First-principles data

[r²SCAN] W₃Cr (Fm3̄m, cubic): elastic constant (C11) = 535 GPa, elastic constant (C12) = 175 GPa, elastic constant (C44) = 132 GPa